[r²SCAN] elpasolite Rb2NaYF6 (Fm-3m): G = 22.8 GPa, modulus of elasticity = 57.7 GPa, Poisson ratio = 0.26, mass per unit volume = 3.83 g/cm3, incompressibility K = 40.9 GPa, universal anisotropy index (5G_V/GR + KV/KR − 6) = 0.31
[r²SCAN] Rb5PuO6 (C2/m): G = 18.1 GPa, modulus of elasticity = 46.5 GPa, Poisson ratio = 0.28, mass per unit volume = 5.23 g/cm3, incompressibility K = 35.5 GPa, universal anisotropy index (5G_V/GR + KV/KR − 6) = 1.2
[r2SCAN+rVV10] Ba3InBi3 (Cmce): G = 14.3 GPa, modulus of elasticity = 37.1 GPa, Poisson ratio = 0.30, mass per unit volume = 6.53 g/cm3, incompressibility K = 30.2 GPa, universal anisotropy index (5G_V/GR + KV/KR − 6) = 0.43
[r²SCAN] AgCuAl2S4 (I-42m): G = 28.1 GPa, modulus of elasticity = 75.5 GPa, Poisson ratio = 0.34, mass per unit volume = 3.73 g/cm3, incompressibility K = 80.6 GPa, universal anisotropy index (5G_V/GR + KV/KR − 6) = 0.78
[r²SCAN] Pd7GaAs2 (I4/mmm): G = 48.2 GPa, modulus of elasticity = 131 GPa, Poisson ratio = 0.36, mass per unit volume = 10.1 g/cm3, incompressibility K = 160 GPa, universal anisotropy index (5G_V/GR + KV/KR − 6) = 0.55
[r2SCAN+rVV10] C24H30CdN4O10S2 (C2): G = 7.9 GPa, modulus of elasticity = 20.9 GPa, Poisson ratio = 0.32, mass per unit volume = 1.78 g/cm3, incompressibility K = 14.9 GPa, universal anisotropy index (5G_V/GR + KV/KR − 6) = 2.6
[r2SCAN+rVV10] BaCaIr2Si2 (P4mm): G = 36.8 GPa, modulus of elasticity = 87.0 GPa, Poisson ratio = 0.18, mass per unit volume = 7.28 g/cm3, incompressibility K = 25.5 GPa, universal anisotropy index (5G_V/GR + KV/KR − 6) = 5.3
[r²SCAN] RuAl3 (P42/mnm): G = 73.2 GPa, modulus of elasticity = 183 GPa, Poisson ratio = 0.25, mass per unit volume = 4.38 g/cm3, incompressibility K = 120 GPa, universal anisotropy index (5G_V/GR + KV/KR − 6) = 0.96